Crystal & Space group & Functional & Remark & Mixing enthalpy with respect to Cm Y$_{2}$Sc$_{3}$AlN$_{6}$ and Cm In$_{2}$Sc$_{3}$AlN$_{6}$ [meV/atom] \\
\hline
YInSc$_{3}$AlN$_{6}$ & Cm, #8 & RPBE & doubtful: it includes the strain energy of another functional's geometry & -5.431 \\